First-principles data

Cd2SSe in P3m1, lattice fixed to that of Hg2SSe by PET-OMat-S (machine-learned potential) => Voigt–Reuss–Hill shear modulus 16.68 GPa, E_Hill 44.12 GPa, C11 64.56 GPa, C12 32.93 GPa, C13 26.14 GPa, C33 72.96 GPa
ScIn4Al3N8 in Pm by PET-OMAD-S+D3(BJ) (machine-learned potential) => Voigt–Reuss–Hill shear modulus 60.19 GPa, E_Hill 160.5 GPa, Hill-averaged Poisson ratio 0.333, longitudinal wave speed cL in a polycrystal 6.603 km s⁻¹, aggregate shear-wave velocity VS 3.302 km s⁻¹, θD from the mean sound velocity 467.7 K
TaNbRu6 in P4/mmm by PET-OMAD-S (machine-learned potential) => Voigt–Reuss–Hill shear modulus 121.7 GPa, E_Hill 318.8 GPa, C11 386.5 GPa, C12 226.1 GPa, C13 226.5 GPa, C33 384.6 GPa
Cs2HgF4 in I4/mmm by DFT-PBEsol => Voigt–Reuss–Hill shear modulus 10.75 GPa, E_Hill 29.16 GPa, C11 55.19 GPa, C12 15.36 GPa, C13 25.86 GPa
Ti3VC2N2 in R-3m by PET-OMAD-S (machine-learned potential) => Voigt–Reuss–Hill shear modulus 172.7 GPa, E_Hill 428.0 GPa, C11 493.6 GPa, C12 147.8 GPa, C13 180.3 GPa, C33 459.7 GPa
Au2GaAl3 in Pmmm by PET-OMat-S (machine-learned potential) => Voigt–Reuss–Hill shear modulus 21.52 GPa, E_Hill 59.28 GPa
MgCo2Sn2S2 in C2/m by PET-OMat-S (machine-learned potential) => Voigt–Reuss–Hill shear modulus 33.55 GPa, E_Hill 85.26 GPa, Hill-averaged Poisson ratio 0.271, longitudinal wave speed cL in a polycrystal 4.245 km s⁻¹, aggregate shear-wave velocity VS 2.380 km s⁻¹, θD from the mean sound velocity 302.2 K
InGaAlAs3 in P3m1 by DFT (LDA) => Voigt–Reuss–Hill shear modulus 36.74 GPa, E_Hill 93.34 GPa, C11 122.8 GPa, C12 43.39 GPa, C13 35.78 GPa, C33 134.4 GPa
Mn2CoFeGe2 in P-6m2 by MACE-MPA-0 (machine-learned potential) => Voigt–Reuss–Hill shear modulus 55.46 GPa, E_Hill 146.1 GPa, C11 276.2 GPa, C12 133.0 GPa, C13 55.71 GPa, C33 197.0 GPa
wurtzite gallium monophosphide in P63mc by PET-MAD-S 1.6 (machine-learned potential) => Voigt–Reuss–Hill shear modulus 50.42 GPa, E_Hill 124.9 GPa, energy difference ΔE with respect to the zincblende phase 7.94 meV/atom, Hill-averaged Poisson ratio 0.239, empirically predicted hardness HV 7.613 GPa, longitudinal wave speed cL in a polycrystal 5.963 km s⁻¹; vs experimental value: GaP (F-43m): shear modulus = 56.5 GPa, Young's modulus = 140 GPa, Poisson's ratio = 0.31 (single crystal), Knoop hardness = 9.45 GPa (25 g load, varies by ±1550 MPa with indenter orientation), longitudinal speed of sound = 6.32 km/s (298 K)
ZrSn3S6Te2 in Cm by PET-OMAD-S (machine-learned potential) => Voigt–Reuss–Hill shear modulus 13.84 GPa, E_Hill 36.57 GPa, Hill-averaged Poisson ratio 0.321, longitudinal wave speed cL in a polycrystal 3.293 km s⁻¹, aggregate shear-wave velocity VS 1.689 km s⁻¹, θD from the mean sound velocity 191.3 K
AgAl5Te8 in F-43m by PET-MAD-S 1.6 (machine-learned potential) => Voigt–Reuss–Hill shear modulus 19.55 GPa, E_Hill 52.46 GPa, C11 66.90 GPa, C12 49.30 GPa, C44 33.10 GPa, Hill-averaged Poisson ratio 0.342
Ti7Cu3Al4 in P4mm by MACE-MPA-0 (machine-learned potential) => Voigt–Reuss–Hill shear modulus 54.37 GPa, E_Hill 142.3 GPa, C11 181.7 GPa, C12 78.83 GPa, C13 108.6 GPa, C33 161.3 GPa
TiVSi4 in Amm2 by MACE-MPA-0 (machine-learned potential) => Voigt–Reuss–Hill shear modulus 89.20 GPa, E_Hill 216.6 GPa
LaFeGe in P-62m by SevenNet-0 (machine-learned potential) => Voigt–Reuss–Hill shear modulus 15.65 GPa, E_Hill 42.96 GPa, C11 57.91 GPa, C12 44.78 GPa, C13 56.72 GPa, C33 119.8 GPa
In6P5As in C222 by GFN1-xTB (tight binding) => Voigt–Reuss–Hill shear modulus 23.54 GPa, E_Hill 63.01 GPa, Hill-averaged Poisson ratio 0.339, empirically predicted hardness HV 3.554 GPa, longitudinal wave speed cL in a polycrystal 4.511 km s⁻¹, aggregate shear-wave velocity VS 2.229 km s⁻¹
MoSn3S7Te in R3m by SevenNet-0 (machine-learned potential) => Voigt–Reuss–Hill shear modulus 13.44 GPa, E_Hill 35.01 GPa, C11 45.97 GPa, C12 19.42 GPa, C13 19.38 GPa, C33 58.16 GPa
Ag2Se (disilver selenide) in Cmcm, initial space group Cmcm by DFT-r2SCAN => Voigt–Reuss–Hill shear modulus 9.05 GPa, E_Hill 24.67 GPa, Hill-averaged Poisson ratio 0.363, longitudinal wave speed cL in a polycrystal 2.431 km s⁻¹, aggregate shear-wave velocity VS 1.127 km s⁻¹, θD from the mean sound velocity 133.1 K; vs experimental value: Ag2Se (P212121): Debye temperature = 141 K (298 K)
rock-salt lead monoselenide by AM05 => Voigt–Reuss–Hill shear modulus 29.54 GPa, E_Hill 74.19 GPa, C11 129.6 GPa, C12 11.18 GPa, C44 17.81 GPa; vs experimental value: shear modulus = 25.3 GPa (300 K, ultrasonic pulse-echo), Young's modulus = 64.3 GPa (polycrystal, resonant ultrasound spectroscopy), C11 = 124 GPa (cubic), C12 = 19 GPa (cubic), C44 = 15.53 GPa (cubic, single crystal, 298 K)
ZnSe (zinc monoselenide) in P63mc, lattice fixed to that of ZnS by Stillinger-Weber (force field) => Voigt–Reuss–Hill shear modulus 75.44 GPa, E_Hill 204.8 GPa, C11 348.6 GPa, C12 197.1 GPa, C13 174.8 GPa, C33 368.0 GPa; vs experimental value: unstrained ZnSe (F-43m): shear modulus = 28.5 GPa (polycrystal), Young's modulus = 70 GPa
Au2InAl3 in Fmm2 by MACE-MPA-0 (machine-learned potential) => Voigt–Reuss–Hill shear modulus 16.64 GPa, E_Hill 46.85 GPa
Ge3C in P3m1 by GFN1-xTB (tight binding) => Voigt–Reuss–Hill shear modulus 36.62 GPa, E_Hill 97.28 GPa, C11 136.3 GPa, C12 76.15 GPa, C13 58.57 GPa, C33 196.0 GPa
RuIr3O8 in R-3 by SevenNet-0 (machine-learned potential) => Voigt–Reuss–Hill shear modulus 93.95 GPa, E_Hill 252.6 GPa, C11 401.7 GPa, C12 211.4 GPa, C13 206.5 GPa, C33 384.6 GPa
S in P3121 by PET-MAD-S 1.6 (machine-learned potential) => Voigt–Reuss–Hill shear modulus 4.89 GPa, E_Hill 12.69 GPa, C11 7.24 GPa, C12 3.45 GPa, C13 5.75 GPa, C33 95.11 GPa; vs experimental value: S (Fddd): Young's modulus = 19.4 GPa; S (amorphous, glassy): shear modulus = 2.1 GPa (273 K)
Ba2SrPBi in P4/mmm by MACE-MPA-0 (machine-learned potential) => Voigt–Reuss–Hill shear modulus 13.38 GPa, E_Hill 34.93 GPa, C11 48.53 GPa, C12 16.71 GPa, C13 19.88 GPa, C33 61.51 GPa
In2Al5P7 in I-4m2 by SevenNet-l3i5 (machine-learned potential) => Voigt–Reuss–Hill shear modulus 38.34 GPa, E_Hill 97.69 GPa, C11 133.5 GPa, C12 27.33 GPa, C13 54.79 GPa, C33 107.7 GPa
WMoO6 in P4/mmm by PET-OMat-S (machine-learned potential) => Voigt–Reuss–Hill shear modulus 122.2 GPa, E_Hill 306.0 GPa, C11 372.7 GPa, C12 217.8 GPa, C13 30.57 GPa, C33 549.9 GPa
Y2AuO4 in I4/mmm by SevenNet-l3i5 (machine-learned potential) => Voigt–Reuss–Hill shear modulus 34.84 GPa, E_Hill 96.35 GPa, C11 330.1 GPa, C12 159.3 GPa, C13 43.44 GPa, C33 181.5 GPa
Ga4Al2P3As3 in P3m1, lattice fixed to that of In4Al2P3As3 by DFT-PBE => Voigt–Reuss–Hill shear modulus 35.16 GPa, E_Hill 76.13 GPa, C11 81.04 GPa, C12 9.75 GPa, C13 0.91 GPa, C33 88.35 GPa
GaB2N3 in Imm2 by DFT-PBEsol => Voigt–Reuss–Hill shear modulus 228.7 GPa, E_Hill 547.0 GPa, Hill-averaged Poisson ratio 0.196, empirically predicted hardness HV 34.53 GPa, longitudinal wave speed cL in a polycrystal 11.02 km s⁻¹
In2Ga3AlN6 in Pm by GFN1-xTB (tight binding) => Voigt–Reuss–Hill shear modulus 41.98 GPa, E_Hill 108.9 GPa, Hill-averaged Poisson ratio 0.297, empirically predicted hardness HV 6.338 GPa, longitudinal wave speed cL in a polycrystal 5.214 km s⁻¹, aggregate shear-wave velocity VS 2.800 km s⁻¹
Li2TlPb in Fm-3m by DFT-PBEsol => Voigt–Reuss–Hill shear modulus 13.60 GPa, E_Hill 36.01 GPa, C11 43.63 GPa, C12 29.39 GPa, C44 20.93 GPa, Hill-averaged Poisson ratio 0.324